Computed values

[r2SCAN+rVV10] amorphous LaAlO3 network, reaction La-O + H2 → La-H + H-O of one molecule with one La-O bond, at one 2.79 Å bond picked for a low transition state, with the attacked La bonded to 6 O, and the leaving O to 4 La at angles of 87°, 127° and 130° to the bond, with the molecule beside it, before it reacts (remark: a learned potential made the glass): Bader charge on La at the site of attack = 2.12 e, q_Bader(leaving O) = -1.36 e, net Bader charge on the reacting molecule's attacking H = 0.02 e, Bader charge q(H) of the transferred atom = -0.05 e
[r2SCAN+rVV10] amorphous La2O3 network, reaction La-O + H2 → La-H + H-O of one molecule with one La-O bond, bare site, one typical 2.41 Å bond, target La with 7 O neighbors, leaving O with 3 La neighbors, angles to the bond 104° and 122° (remark: a learned potential made the glass): Bader charge on La at the site of attack = 2.09 e, q_Bader(leaving O) = -1.36 e
[r2SCAN+rVV10] amorphous La2Hf2O7 network, reaction La-O + HF → La-F + H-O of one molecule with one La-O bond, at one 2.4 Å bond picked as typical, with the attacked La bonded to 7 O, and the leaving O to 1 Hf and 2 La at angles of 100° and 106° to the bond, before the molecule comes (remark: a learned potential made the glass): Bader charge on La at the site of attack = 2.13 e, q_Bader(leaving O) = -1.30 e